formula	space group	system	theory	mean density of states in a window of roughly ±0.4 eV centred on EF [states/eV per atom]
Ir3PtSi4Y2	C222, orthorhombic	As(Si) center (site 3 of 3), sublattice concentration 1/12	GGA-PBEsol	0.454